{"compound": "Cu3IrTa4", "space_group": "Pmmm", "method": "optB86b-vdW", "DOS near EF (about ±0.2 eV) [states/eV per atom]": 0.756}
{"compound": "TiTaSi3C5", "space_group": "Cm", "method": "SG4", "DOS near EF (about ±0.2 eV) [states/eV per atom]": 0.184}
{"compound": "MnP-type VS", "system": "-1.6% strain applied along the [100] axis", "method": "r2SCAN", "DOS near EF (about ±0.2 eV) [states/eV per atom]": 0.858}
{"compound": "Al2CuNi", "space_group": "P4/mmm", "system": "(001) biaxial strain, ε = -1%", "method": "optB88-vdW", "DOS near EF (about ±0.2 eV) [states/eV per atom]": 0.230, "⟨vF⟩ [10⁵ m/s]": 9.097, "strain energy [meV/atom]": 1.073, "⟨σ∥⟩ (tension positive) [GPa]": -1.372}
{"compound": "hcp Fe", "space_group": "P63/mmc", "system": "+2% uniaxial strain along [1-100]", "method": "HSEsol", "DOS near EF (about ±0.2 eV) [states/eV per atom]": 0.798, "⟨vF⟩ [10⁵ m/s]": 5.272, "strain energy [meV/atom]": 7.241, "σ_uniaxial (tensile > 0) [GPa]": 11.77}
{"compound": "GaPt2Sc3", "space_group": "Immm", "system": "(010) biaxial strain, ε = +0.5%", "method": "r2SCAN", "DOS near EF (about ±0.2 eV) [states/eV per atom]": 0.488, "strain energy [meV/atom]": 0.347, "⟨σ∥⟩ (tension positive) [GPa]": 0.715}
{"compound": "ordered Cd0.75Zn0.25", "space_group": "Fm-3m", "method": "PBEsol", "DOS near EF (about ±0.2 eV) [states/eV per atom]": 0.369, "⟨vF⟩ [10⁵ m/s]": 15.26}
{"compound": "CuNiCo", "space_group": "P3m1", "method": "optB88-vdW", "DOS near EF (about ±0.2 eV) [states/eV per atom]": 1.049, "⟨vF⟩ [10⁵ m/s]": 3.027, "spin polarization around the Fermi energy [%]": -67.06, "maximum spin magnetic moment on a single atom [μB]": 1.511}